Simulation summary

formula, symmetry, system, theory, remark, result
orthorhombic PtSi (0 0 1), -, 8.9 Å thick layer, PBEsol, -, D(E) averaged from about 0.2 eV below to about 0.2 eV above E_F 0.381 states/eV per atom
rock-salt TiN (1 1 0), Fm-3m, 6.0 Å thick layer, PBEsol, -, D(E) averaged from about 0.2 eV below to about 0.2 eV above E_F 0.537 states/eV per atom
lithium iron zinc arsenide LiFe2ZnAs2, Pmma, "(1 1 0) surface, 5.8 Å thick layer", vdW-DF, doubtful, D(E) averaged from about 0.2 eV below to about 0.2 eV above E_F 0.922 states/eV per atom
RuB2, Pmmn, "(100) surface, 5.7 Å film", r2SCAN, -, D(E) averaged from about 0.2 eV below to about 0.2 eV above E_F 0.334 states/eV per atom
HfCd, -, "(110) film, about 9 Å thick ({100} on the underlying cubic axes), with Li for the outermost Cd", PBE, -, D(E) averaged from about 0.2 eV below to about 0.2 eV above E_F 1.041 states/eV per atom
cesium silicide CsSi, Cmcm, "(0 0 1) surface, 11.7 Å thick layer", AM05, -, D(E) averaged from about 0.2 eV below to about 0.2 eV above E_F 0.311 states/eV per atom
Zr2TiN3, P-3m1, "(10-10) surface, 8.2 Å film", PBEsol, -, D(E) averaged from about 0.2 eV below to about 0.2 eV above E_F 0.561 states/eV per atom
hafnium vanadium germanide HfVGe, -, "(001)-cut slab, ~7 Å thick, indexed on the ordered crystal's axes, outermost Ge replaced by Ga", PBE, -, D(E) averaged from about 0.2 eV below to about 0.2 eV above E_F 0.678 states/eV per atom
HfNb2TiC4, C2/m, "(010) surface, 4.7 Å film", r2SCAN, -, D(E) averaged from about 0.2 eV below to about 0.2 eV above E_F 0.500 states/eV per atom
palladium telluride PdTe2, P-3m1, "(10-10) surface, 10.6 Å thick layer", RPBE, doubtful, D(E) averaged from about 0.2 eV below to about 0.2 eV above E_F 0.307 states/eV per atom
MnAu4 intermetallic, I4/m, "(1 1 0) surface, 4.5 Å thick layer", LDA, -, D(E) averaged from about 0.2 eV below to about 0.2 eV above E_F 0.318 states/eV per atom; spin polarization around the Fermi energy -32.29 %; maximum atom-resolved spin moment 3.956 μ_B
barium silicide BaSi2, P6/mmm, "(11-20) surface, 4.1 Å thick layer", PBE, -, D(E) averaged from about 0.2 eV below to about 0.2 eV above E_F 0.380 states/eV per atom
BaMg2Tl intermetallic, Fm-3m, "(1 1 0) surface, 8.1 Å thick layer", PBEsol, doubtful, D(E) averaged from about 0.2 eV below to about 0.2 eV above E_F 0.649 states/eV per atom
cobalt nickel silicide CoNiSi, Pmn2_1, "(1 0 0) surface, 5.5 Å thick layer", r2SCAN, -, D(E) averaged from about 0.2 eV below to about 0.2 eV above E_F 1.150 states/eV per atom
GaAl3, C2/m, "(010) surface, 11.7 Å film", PBE, -, D(E) averaged from about 0.2 eV below to about 0.2 eV above E_F 0.402 states/eV per atom
RuCoNiCu intermetallic, I-4m2, -, r2SCAN, -, D(E) averaged from about 0.2 eV below to about 0.2 eV above E_F 1.265 states/eV per atom; mean Fermi speed 2.224 10⁵ m/s
Nb, -, "(001)-cut slab, ~10 Å thick, outermost Nb replaced by Ta", LDA, -, D(E) averaged from about 0.2 eV below to about 0.2 eV above E_F 0.896 states/eV per atom
PdAu4 intermetallic, C2/m, "(0 0 1) surface, 6.0 Å thick layer", revPBE, -, D(E) averaged from about 0.2 eV below to about 0.2 eV above E_F 0.342 states/eV per atom
RuO2, P42/mnm, "(001) surface, 7.7 Å film", vdW-DF-C09, -, D(E) averaged from about 0.2 eV below to about 0.2 eV above E_F 0.480 states/eV per atom
ZrTiC2, Pmmn, "(010) surface, 6.8 Å film", PBEsol, -, D(E) averaged from about 0.2 eV below to about 0.2 eV above E_F 0.190 states/eV per atom
L10 AuCu, P4/mmm, -, LDA, -, D(E) averaged from about 0.2 eV below to about 0.2 eV above E_F 0.295 states/eV per atom; mean Fermi speed 9.373 10⁵ m/s
Pd2GeSi (0 0 1), P2_1/m, 12.6 Å thick layer, LDA, -, D(E) averaged from about 0.2 eV below to about 0.2 eV above E_F 0.430 states/eV per atom
Mo, Im-3m, -, WC, -, D(E) averaged from about 0.2 eV below to about 0.2 eV above E_F 0.629 states/eV per atom; mean Fermi speed 7.856 10⁵ m/s
FeB-type HfSi, Pnma, "(001) surface, 7.8 Å film", revPBE, -, D(E) averaged from about 0.2 eV below to about 0.2 eV above E_F 0.772 states/eV per atom
RuCuAl2 intermetallic, P4/mmm, -, BLYP, -, D(E) averaged from about 0.2 eV below to about 0.2 eV above E_F 0.294 states/eV per atom; mean Fermi speed 6.778 10⁵ m/s
LiMg2, P-3m1, "(10-10) surface, 5.5 Å film", PBEsol, -, D(E) averaged from about 0.2 eV below to about 0.2 eV above E_F 0.555 states/eV per atom
fcc Au (1 1 1), -, 21.2 Å thick layer, PBEsol+D3, -, D(E) averaged from about 0.2 eV below to about 0.2 eV above E_F 0.249 states/eV per atom
platinum silicide Pt2Si3, P6_3/mmc, "(0001) surface, 18.0 Å thick layer", PBEsol, -, D(E) averaged from about 0.2 eV below to about 0.2 eV above E_F 0.315 states/eV per atom
hafnium molybdenum nitride HfMoN2, P-6m2, "(11-20) surface, 5.9 Å thick layer", LDA, -, D(E) averaged from about 0.2 eV below to about 0.2 eV above E_F 0.656 states/eV per atom
Ni3Ga intermetallic, -, "(111)-cut slab, ~8 Å thick, outermost Ga replaced by Al", PBEsol, -, D(E) averaged from about 0.2 eV below to about 0.2 eV above E_F 1.030 states/eV per atom; spin polarization around the Fermi energy -38.00 %; maximum atom-resolved spin moment 0.270 μ_B
HfNi2Si2, I4/mmm, -, WC, -, D(E) averaged from about 0.2 eV below to about 0.2 eV above E_F 0.515 states/eV per atom
palladium indium arsenide Pd2InAs, Pmn2_1, "(1 0 0) surface, 7.1 Å thick layer", LDA, -, D(E) averaged from about 0.2 eV below to about 0.2 eV above E_F 0.442 states/eV per atom